formula; space group; system; method; result; expt.
Cs2PtH6; Fm-3m; -; r2SCAN+rVV10; "crystallographic density Dx 4.45 g/cc; decomposition energy (negative if stable) -101 meV per atom; cohesive energy (E_coh) 2.88 eV/atom"; -
Na3Br3(ClO2)2; C2/m; -; r2SCAN; "crystallographic density Dx 2.88 g/cc; decomposition energy (negative if stable) 277 meV per atom; cohesive energy (E_coh) 2.50 eV/atom"; -
LaYTc4Si4; P4/mmm; -; r2SCAN; "crystallographic density Dx 6.84 g/cc; decomposition energy (negative if stable) 39 meV per atom; cohesive energy (E_coh) 5.82 eV/atom; electronic density of states at the Fermi level N(EF) 0.75 per eV per atom"; -
rocksaline MgWN2; -; -; r2SCAN; "crystallographic density Dx 10.13 g/cc; decomposition energy (negative if stable) -198 meV per atom; cohesive energy (E_coh) 5.89 eV/atom"; -
LuAl2B6; P6/mmm; -; PBEsol; "crystallographic density Dx 5.91 g/cc; electronic density of states at the Fermi level N(EF) 0.17 per eV per atom"; -
AlSiCN; P3m1; -; r2SCAN+D4; "crystallographic density Dx 3.26 g/cc; decomposition energy (negative if stable) 39 meV per atom"; -
Li2ZnGa; F-43m; -; PBEsol; "crystallographic density Dx 4.42 g/cc; electronic density of states at the Fermi level N(EF) 0.23 per eV per atom"; -
Na2LiVF6; C2/m; -; r2SCAN+U; "crystallographic density Dx 3.21 g/cc; decomposition energy (negative if stable) 13 meV per atom"; -
Tl5Se2; R-3m; -; PBEsol; "crystallographic density Dx 9.35 g/cc; electronic density of states at the Fermi level N(EF) 0.26 per eV per atom"; -
Nb3N4; P-6m2; -; LDA; "crystallographic density Dx 7.75 g/cc; electronic density of states at the Fermi level N(EF) 0.47 per eV per atom"; -
Hf2AuSb3; P-4m2; -; r2SCAN; "crystallographic density Dx 11.22 g/cc; decomposition energy (negative if stable) 29 meV per atom; cohesive energy (E_coh) 4.44 eV/atom; electronic density of states at the Fermi level N(EF) 0.47 per eV per atom"; -
C15 ScAl2; -; -; PBEsol; "crystallographic density Dx 3.08 g/cc; electronic density of states at the Fermi level N(EF) 0.63 per eV per atom"; density = 3.017 g/cm³ (X-ray density)
NbON; Pca21; -; r2SCAN; "crystallographic density Dx 6.49 g/cc; decomposition energy (negative if stable) 48 meV per atom; cohesive energy (E_coh) 6.61 eV/atom"; -
K4HfWP4; I222; -; r2SCAN+rVV10; "crystallographic density Dx 3.63 g/cc; cohesive energy (E_coh) 3.89 eV/atom"; -
SrCeN2; R-3m; -; r2SCAN; "crystallographic density Dx 6.19 g/cc; decomposition energy (negative if stable) -115 meV per atom; cohesive energy (E_coh) 5.24 eV/atom"; -
KGaTe2; I4/mcm; -; r2SCAN+rVV10; "crystallographic density Dx 4.80 g/cc; decomposition energy (negative if stable) -54 meV per atom; cohesive energy (E_coh) 3.08 eV/atom"; -
KSrPS4; Pnma; -; r2SCAN+rVV10; "crystallographic density Dx 2.63 g/cc; decomposition energy (negative if stable) -17 meV per atom; cohesive energy (E_coh) 4.04 eV/atom"; -
K2AuAs; Cmcm; -; vdW-DF3-opt2; "crystallographic density Dx 5.04 g/cc; decomposition energy (negative if stable) -58 meV per atom"; -
Sr2AlSn5; P4/mmm; -; r2SCAN; "crystallographic density Dx 6.01 g/cc; decomposition energy (negative if stable) 158 meV per atom; cohesive energy (E_coh) 3.23 eV/atom; electronic density of states at the Fermi level N(EF) 0.49 per eV per atom"; -
Ti5C3N2; R-3m; -; r2SCAN; "crystallographic density Dx 5.11 g/cc; decomposition energy (negative if stable) 5 meV per atom; cohesive energy (E_coh) 6.98 eV/atom; electronic density of states at the Fermi level N(EF) 0.27 per eV per atom"; -
BaMo2As2; P-6m2; -; r2SCAN+rVV10; "crystallographic density Dx 6.09 g/cc; decomposition energy (negative if stable) 65 meV per atom; cohesive energy (E_coh) 4.72 eV/atom; electronic density of states at the Fermi level N(EF) 0.43 per eV per atom"; -
KBi; P4/mmm; -; vdW-DF-cx; "crystallographic density Dx 6.24 g/cc; decomposition energy (negative if stable) 21 meV per atom; electronic density of states at the Fermi level N(EF) 0.34 per eV per atom"; -
spinel-type HgAl2Se4; -; -; r2SCAN+rVV10; "crystallographic density Dx 5.94 g/cc; decomposition energy (negative if stable) 38 meV per atom; cohesive energy (E_coh) 3.50 eV/atom"; density = 6.06 g/cm³ (spinel, metastable high-pressure phase, X-ray density)
LuScIr; Pnma; -; r2SCAN; "crystallographic density Dx 10.85 g/cc; decomposition energy (negative if stable) -13 meV per atom; cohesive energy (E_coh) 6.03 eV/atom; electronic density of states at the Fermi level N(EF) 0.95 per eV per atom"; -
CuZr3Te6; P21/m; -; PBEsol; "crystallographic density Dx 6.74 g/cc; electronic density of states at the Fermi level N(EF) 0.27 per eV per atom"; -
strontium chlorapatite (Sr5(PO4)3Cl); -; -; r2SCAN+rVV10; "crystallographic density Dx 4.19 g/cc; decomposition energy (negative if stable) -13 meV per atom; cohesive energy (E_coh) 5.88 eV/atom"; -
KSr3UO6; R-3c; -; r2SCAN; "crystallographic density Dx 5.78 g/cc; decomposition energy (negative if stable) 54 meV per atom; cohesive energy (E_coh) 5.67 eV/atom"; -
LuAl2GeSi; P3m1; -; r2SCAN; "crystallographic density Dx 5.59 g/cc; decomposition energy (negative if stable) 12 meV per atom; cohesive energy (E_coh) 4.39 eV/atom; electronic density of states at the Fermi level N(EF) 0.27 per eV per atom"; -
BaPtAs; P63/mmc; -; r2SCAN; "crystallographic density Dx 8.66 g/cc; decomposition energy (negative if stable) 26 meV per atom; cohesive energy (E_coh) 4.66 eV/atom; electronic density of states at the Fermi level N(EF) 0.78 per eV per atom"; -
ThScInSn5; P4/mmm; nonmagnetic calculation; r2SCAN+rVV10; "crystallographic density Dx 8.17 g/cc; cohesive energy (E_coh) 4.18 eV/atom; electronic density of states at the Fermi level N(EF) 0.585 per eV per atom"; -
Hf2TiS6; P-31m; -; r2SCAN+rVV10; "crystallographic density Dx 5.16 g/cc; decomposition energy (negative if stable) 14 meV per atom; cohesive energy (E_coh) 5.78 eV/atom"; -
La3Ge; Pm-3m; -; r2SCAN; "crystallographic density Dx 6.96 g/cc; decomposition energy (negative if stable) 121 meV per atom; cohesive energy (E_coh) 4.37 eV/atom; electronic density of states at the Fermi level N(EF) 1.30 per eV per atom"; -